Compound, System, Method, Remark, Result
Sn in place of one Ti atom 2.8 Å below the Si/Ti-terminated C54-TiSi2(131) surface, axes a < b < c, r2SCAN+rVV10 on rescaled rev-vdW-DF2 geometries, the same calculation in rev-vdW-DF2 missed its lab check on pure metals, substitutional energy of Sn at the Ti site (reference states: crystalline α-Sn and Ti) 4.52 eV; segregation energy E_seg with respect to the same type of site at a depth of 4.6 Å (negative if this site is favoured) 0.13 eV
single Mg-for-Ti substitution 3.1 Å under the mixed Si–Ti termination of TiSi(210), axes b < c < a, RPBE on rescaled rev-vdW-DF2 geometries, the same calculation in rev-vdW-DF2 missed its lab check on pure metals, "substitutional formation energy E_form (Mg supplied by solid magnesium, Ti removed to solid titanium) 2.09 eV; segregation energy E_seg with respect to the same type of site at a depth of 5.1 Å (negative if this site is favoured) -0.17 eV"
one H atom replacing one Si atom 5.3 Å under the Si-terminated (021) face of ZrSi2, "axes c < a < b, H sits at the side of the vacancy, whose formation is included", rev-vdW-DF2, this method missed its lab check on pure metals, "substitution energy E_sub, H on Si site, μ_H = ½ μ(H2, gas), μ_Si = μ(bulk Si) 2.19 eV"
H in place of one Si atom 0.6 Å below the Ni-terminated δ-Ni2Si(100) surface, "axes b < a < c, H sits at the side of the vacancy, whose formation is included", r2SCAN+rVV10 on rescaled rev-vdW-DF2 geometries, the same calculation in rev-vdW-DF2 missed its lab check on pure metals; the clean slab may be magnetic, "substitution energy E_sub, H on Si site, μ_H = ½ μ(H2, gas), μ_Si = μ(bulk Si) 2.27 eV"
In atom occupying an Ru site in amorphous Ru70Ta30, mean over sites, DFT-r2SCAN, not checked against measurements; a learned potential made the glass, substitutional formation energy referenced to bulk In and bulk Ru 0.82 eV
Sc in place of one Si atom 4.4 Å below the Si-terminated tetragonal WSi2(112) surface, -, RPBE on rescaled rev-vdW-DF2 geometries, the same calculation in rev-vdW-DF2 missed its lab check on pure metals, "substitutional formation energy E_form (Sc supplied by solid scandium, Si removed to solid silicon) 1.13 eV"
substitutional Ir at the Ti site 4.2 Å below the Al-terminated γ-TiAl(110) surface, indices of the four-atom cell, BEEF-vdW on rescaled rev-vdW-DF2 geometries, the same calculation in rev-vdW-DF2 missed its lab check on pure metals, "substitutional formation energy E_form (Ir supplied by solid iridium, Ti removed to solid titanium) -0.48 eV"
TiN(100) with one Ti at 4.2 Å depth replaced by Nb, -, r2SCAN+rVV10 on rescaled rev-vdW-DF2 geometries, "the same calculation in rev-vdW-DF2 missed its lab check on pure metals; run without spin, though it may be magnetic", "substitutional formation energy E_form (Nb supplied by solid niobium, Ti removed to solid titanium) 1.66 eV"